Computed values

adsorbate-free Ir(111), surface Ir atom (bonded to 9 Ir, and to C and Ru of the adsorbate; 0.2 Å above the adsorbate-free surface's top heavy atom) beside intact adsorbed RuCp2, adsorbed at an areal density of 0.98/nm²
functional: r2SCAN on r2SCAN+rVV10 geometries
remark: partly dissociated, with a bond stretched by over 18%; at best metastable, as a reacted form is lower
ground-state q_Bader(Ir): 0.01 e
Bader charge of Ir with the core hole (hole charge included): -0.14 e